Compound & Space group & System & Method & Remark & Result \\
\hline
Cu surface vacancy at the fcc Cu (110) surface & - & unreconstructed surface, larger 160-site supercell & r2SCAN & this method missed its lab check on pure metals' adatoms & activation energy for migration along [-110] 0.63 eV; migration energy perpendicular to [-110] 0.84 eV \\
TiB2 & P6/mmm & Al migration by the vacancy mechanism, on Ti's site, paired with a vacancy of Ti & PBEsol on r2SCAN geometries & not checked against measurements; activation energies built on it missed their lab check & in-plane migration barrier, (001) plane 5.79 eV; upper bound on the 3D migration barrier 8.88 eV; peak energy of the highest impurity–vacancy exchange step, measured from the most strongly bound impurity–vacancy pair 2.05 eV \\
diffusion of the Si self-interstitial in bulk Pnma NiSi & - & - & RPBE+D4 & the same calculation in r2SCAN missed its lab check; the defect's lowest form includes an antisite, and might come apart & migration energy barrier 1.06 eV \\
diffusion of the Ni vacancy along the coincidence interface of NiAl(110) with bcc Ta(110) & - & 2:3 surface unit cells, twist angle 0°, in-plane strain in Ta of 0.1% and 0.1% & PBEsol & the same calculation in r2SCAN missed its lab check; an idealized interface & migration energy barrier in the [001] direction 1.31 eV \\
NiAl & Pm-3m & Co migration by the vacancy mechanism, on Al's site, paired with a vacancy of Al & optB86b-vdW on r2SCAN geometries & not checked against measurements; an upper bound; activation energies built on it missed their lab check & activation energy for migration in three dimensions 1.81 eV; peak energy of the highest impurity–vacancy exchange step, measured from the most strongly bound impurity–vacancy pair 1.00 eV \\
TaC & Fm-3m, cubic & migration of the Mn interstitial & RPBE on r2SCAN geometries & not checked against measurements & activation energy for migration in three dimensions 1.63 eV; E_sol of Mn at the highest saddle point (μ_Mn = E_bulk) 7.49 eV \\
Mo & Im-3m, cubic & Mo vacancy migration, path: a nearest-neighbour hop & r2SCAN & - & Em 1.41 eV \\
adsorbed Ru atom on Al/Ru-terminated RuAl(110) (CsCl type) & - & unreconstructed surface & RPBE & the same calculation in r2SCAN missed its lab check on pure metals' adatoms; its lowest form is Ru on Al's site plus Al adatom; uses lower magnetic states in which it wasn't relaxed & activation energy for migration along [001] 0.90 eV; Arrhenius activation energy for diffusion (formation + migration) in direction [001], stoichiometric material at 300 °C 2.17 eV; saddle-point energy for migration along [001] relative to the path's lowest metastable state 0.80 eV; migration energy perpendicular to [001] 0.90 eV; activation energy for diffusion perpendicular to [001] (formation + migration), stoichiometric crystal at 300 °C 2.17 eV; migration barrier across [001] relative to the lowest metastable state on the path 0.80 eV \\
adsorbed Si atom on Ir/Si-terminated IrSi(010) (MnP type) & - & unreconstructed surface & RPBE & the same calculation in r2SCAN missed its lab check on pure metals' adatoms; the perfect crystal would probably distort at 0 K; this ideal face wouldn't be stable in equilibrium; the crystal distorts easily, so it may depend on the cell & activation energy for migration along [100] 0.63 eV; migration energy perpendicular to [100] 0.89 eV \\
HfO2 & Pca21, orthorhombic & migration of the Si interstitial, path: the lowest for long-range travel along one line, charge +4 & HSE06 & not checked against measurements & Em 2.00 eV \\
wurtzite GaN & P63mc, hexagonal & vacancy-mediated Sc diffusion on the Ga sublattice, path: the lowest for long-range travel within one plane, charge -3 & PBEsol & not checked against measurements & Em 2.10 eV \\
NbN & P-6m2, hexagonal & vacancy-mediated migration of Si, substitutional on the Nb site, paired with V_Nb & HSE06 on r2SCAN geometries & not checked against measurements; a hybrid on so coarse a k-mesh is unreliable in a metal; activation energies built on it missed their lab check & in-plane migration barrier, (001) plane 3.21 eV; peak energy of the highest impurity–vacancy exchange step, measured from the most strongly bound impurity–vacancy pair 3.21 eV \\
theta-Al2O3 & C2/m & Cl migration by the interstitial mechanism, path: the lowest for long-range travel along one line, charge -1 & r2SCAN & not checked against measurements & Em 0.44 eV; ΔVm (> 0 if the migration barrier rises under compression) 0.9 Å3; slope of migration energy vs. tensile biaxial strain in the (001) plane -187 meV/%; strain coefficient of the migration energy under uniaxial tension along [100] -188 meV/% \\
Ni2Si & Pnma & Ni-Si divacancy & PBEsol & the same calculation in r2SCAN missed its lab check on diffusion in compounds; a lower path may exist & migration energy along a 0.96 eV; diffusion activation energy Q along the a axis, defect formation plus migration, stoichiometric composition at 300 °C 2.93 eV; migration barrier along the a axis relative to the lowest metastable state on the path 0.87 eV; Em along b 1.05 eV; b-axis diffusion activation energy, E_f + Em, stoichiometric crystal at 300 °C 3.02 eV; migration energy along b, referenced to the lowest-energy metastable state on the migration path 0.92 eV \\
LiAl3 & Pm-3m, cubic & Al_Li–V_Li defect complex & RPBE & the same calculation in r2SCAN missed its lab check on diffusion in compounds & Em 1.12 eV; Q (formation plus migration), stoichiometric crystal at 300 °C 1.92 eV; diffusion barrier with the lowest metastable state along the pathway as the energy zero 0.74 eV \\
diffusion of the Si vacancy along the coincidence interface of C54 TiSi2(001) with Si-terminated 3C-SiC(111) & - & coincidence cell of 3:7 surface cells, in-plane misorientation 10.7°, SiC slab strained by 1.6% and 1%, a axis shortest and c axis longest & r2SCAN & this method missed its lab check; an idealized interface; may depend on the cell's width & migration energy barrier in the [110] direction 1.28 eV; in-plane diffusion barrier normal to [110] 1.28 eV; lowest-direction migration energy relative to bulk 0.89 eV; migration barrier in the easiest direction minus the bulk's, plus the segregation energy -1.07 eV \\
rock-salt TiC & Fm-3m, cubic & migration of the F interstitial, path: the lowest for long-range travel & RPBE & not checked against measurements & Em 4.73 eV \\
TaN & P-6m2, hexagonal & vacancy-mediated migration of Co, substitutional on the N site, paired with V_N & RPBE on r2SCAN geometries & not checked against measurements; a lower path may be missing; activation energies built on it missed their lab check & in-plane migration barrier, (001) plane 3.40 eV; peak energy of the highest impurity–vacancy exchange step, measured from the most strongly bound impurity–vacancy pair 3.35 eV \\
the Mo adatom on Al-terminated A15 Mo3Al(210) & - & ideal cut, lowest-energy termination & PBEsol & the same calculation in r2SCAN missed its lab check on pure metals' adatoms; a lower path may exist; this ideal face wouldn't be stable in equilibrium & migration energy perpendicular to [001] 2.59 eV; activation energy for diffusion perpendicular to [001] (formation + migration), stoichiometric crystal at 300 °C 3.02 eV \\
4H-SiC & - & vacancy-mediated Ge diffusion on the Si sublattice, path: the lowest for long-range travel within one plane, charge -2 & PBEsol & the pair may not be bound; not checked against measurements & Em 2.83 eV \\
w-AlN & - & migration of the Sb interstitial, path: the lowest for long-range travel within one plane, charge -1 & HSE06 & depends on the cell's size; not checked against measurements & Em 2.48 eV \\
Re & P63/mmc, hexagonal & vacancy-mediated migration of Co, substitutional on the Re site, paired with V_Re & RPBE on r2SCAN geometries & not checked against measurements & diffusion barrier along [001] 1.85 eV; upper bound on the 3D migration barrier 1.88 eV; peak energy of the highest impurity–vacancy exchange step, measured from the most strongly bound impurity–vacancy pair 1.88 eV; solute–vacancy binding energy (positive = attractive) 0.08 eV \\
ScAl3 & Pm-3m, cubic & vacancy-mediated migration of Ru, substitutional on the Al site, paired with V_Al & PBEsol on r2SCAN geometries & not checked against measurements; activation energies built on it missed their lab check & activation energy for migration in three dimensions 2.00 eV; peak energy of the highest impurity–vacancy exchange step, measured from the most strongly bound impurity–vacancy pair 2.00 eV \\
the Si vacancy on Rh/Si-terminated B20 RhSi(100) & - & ideal cut, lowest-energy termination & PBEsol & the same calculation in r2SCAN missed its lab check on pure metals' adatoms & migration energy along the faster of two perpendicular surface directions 1.28 eV; activation energy of diffusion, formation plus migration (along the faster of two perpendicular surface axes, stoichiometric crystal at 300 °C) 2.15 eV; activation energy for migration along the slower of two orthogonal surface axes 1.88 eV; activation energy of diffusion, formation plus migration (along the slower of two perpendicular surface axes, stoichiometric crystal at 300 °C) 2.75 eV \\
AlZr3 & Pm-3m, cubic & zirconium–aluminum divacancy & RPBE & the same calculation in r2SCAN missed its lab check on diffusion in compounds; a lower path may exist & Em 1.66 eV; Q (formation plus migration), stoichiometric crystal at 300 °C 5.60 eV \\
bixbyite In2O3 & Ia-3, cubic & vacancy-mediated F diffusion on the O sublattice, path: the lowest for long-range travel, charge +3 & PBEsol & the pair may not be bound; not checked against measurements & Em 1.04 eV \\
Rh & Fm-3m, cubic & vacancy-mediated migration of Co, substitutional on the Rh site, paired with V_Rh & RPBE on r2SCAN geometries & not checked against measurements & activation energy for migration in three dimensions 1.49 eV; peak energy of the highest impurity–vacancy exchange step, measured from the most strongly bound impurity–vacancy pair 1.16 eV; solute–vacancy binding energy (positive = attractive) 0.03 eV \\
baddeleyite (ZrO2) & - & migration of the Na interstitial, path: the lowest for long-range travel within one plane, charge +1 & r2SCAN & not checked against measurements & Em 2.47 eV \\
YAl3 & P63/mmc, hexagonal & Al_Y–V_Y defect complex & PBEsol & the same calculation in r2SCAN missed its lab check on diffusion in compounds & Em in the basal plane 3.05 eV; activation energy for diffusion in the basal plane (formation + migration), stoichiometric crystal at 300 °C 6.42 eV; migration energy Em (∥ c) 2.90 eV; c-axis diffusion activation energy Q, E_f + Em, stoichiometric composition at 300 °C 6.27 eV \\
the Al adatom on Al-terminated I4/mmm Al4Ca(112) & - & ideal cut, lowest-energy termination & PBEsol & the same calculation in r2SCAN missed its lab check on pure metals' adatoms & activation energy for migration along [-110] 0.62 eV; Arrhenius activation energy for diffusion (formation + migration) in direction [-110], stoichiometric material at 300 °C 1.08 eV; migration energy perpendicular to [-110] 0.86 eV; activation energy for diffusion perpendicular to [-110] (formation + migration), stoichiometric crystal at 300 °C 1.33 eV \\
W & Im-3m & Si migration by the vacancy mechanism, path: the lowest for long-range travel, on W's site, paired with a vacancy of W & RPBE & - & Em 1.81 eV \\
alpha-Ti & - & migration of the B interstitial, path: the lowest for long-range travel within one plane & RPBE & - & Em 1.19 eV \\